Calculated properties

| Formula | Case | Theory | Remark | Result |
|---|---|---|---|---|
| a 6-atom Bi cluster on bare rutile TiO2(110) | lowest flat-lying form | r2SCAN+rVV10 | depends on the slab's thickness; the flat form isn't level | shortest Bi-Bi distance in the cluster 2.93 Å; distance to the nearest surface O atom 2.16 Å; net atomic charge summed over the cluster, Bader method 1.25 e; cluster net spin magnetic moment from Hirshfeld analysis 0.9 Bohr magnetons; cluster–support adhesion energy, E_adh (gas-phase cluster fixed in the adsorbed geometry as reference, positive for binding) 2.83 eV |
| Bi5 cluster adsorbed on clean TaC(100) | lowest-energy structure lying parallel to the surface | r2SCAN+rVV10 | - | shortest Bi-Bi distance in the cluster 2.96 Å; distance to the nearest surface C atom 2.30 Å; net atomic charge summed over the cluster, Bader method -0.43 e; cluster net spin magnetic moment from Hirshfeld analysis 0.0 Bohr magnetons; cluster–support adhesion energy, E_adh (gas-phase cluster fixed in the adsorbed geometry as reference, positive for binding) 8.83 eV |
| a 4-atom Bi cluster on bare CoSi2(111), ending in a Si-Co-Si trilayer | lowest flat-lying form | r2SCAN+rVV10 | - | shortest Bi-Bi distance in the cluster 3.17 Å; distance to the nearest surface Co atom 2.67 Å; net atomic charge summed over the cluster, Bader method 0.62 e; cluster net spin magnetic moment from Hirshfeld analysis 0.0 Bohr magnetons; cluster–support adhesion energy, E_adh (gas-phase cluster fixed in the adsorbed geometry as reference, positive for binding) 9.90 eV |
| Bi_4 on θ-TaN(0001) terminated by 1 ML NH at the next N sites | lowest-energy structure lying parallel to the surface | DFT-PBEsol | an idealized termination | shortest Bi-Bi distance in the cluster 2.93 Å; distance to the nearest surface H atom 2.73 Å; net atomic charge summed over the cluster, Bader method -0.23 e; cluster net spin magnetic moment from Hirshfeld analysis 0.0 Bohr magnetons; cluster–support adhesion energy, E_adh (gas-phase cluster fixed in the adsorbed geometry as reference, positive for binding) 0.69 eV |